DFT-PBEsol gives the point defect Bi(W) in ω-WB2 (1 in every 16 substituted) a substitutional energy of 7.43 eV.
DFT-HSE06 gives the point defect In(Ga) (site 2 of 3) in orthorhombic AlGa6Sb7 (Imm2, #44) (1 in every 12 substituted) a substitutional energy of 0.15 eV.
DFT-r2SCAN predicts that K substituting for Sr (8-fold site) in Sr3SiO5 (I4/mcm) (1 in 12) has a substitutional energy of 4.23 eV.
r2SCAN+D3(BJ) predicts that the point defect Sn(Ge) in clinopyroxene MgGeO3 (C2/c, #15) (1 in every 8 substituted) (remark: doubtful: the cell isn't fully relaxed) has a substitutional energy of 1.18 eV.
DFT-HSE06 predicts that the point defect P(B) in CrB-type NiB (1 in every 12 substituted) has a substitutional energy of 1.29 eV.
DFT-HSE06 gives the point defect F(N) (next to 2 Hf and 4 Ti) in orthorhombic Ti7HfC2N2 (Pmm2, #25) (1 in every 6 substituted) a substitutional energy of 1.05 eV.
vdW-DF-cx predicts that the point defect Zn(Ge) in cubic Ir7Sc4Ge6 (Im-3m, #229) (1 in every 12 substituted) (remark: doubtful: it includes the strain energy of another functional's geometry) has a substitutional energy of 0.93 eV.
SevenNet-0 (machine-learned potential) predicts that Ni substituting for Pt (next to 6 Y) in Y6Pt13Ga4 (Im-3m) (1 in 26) has a substitutional energy of 1.75 eV.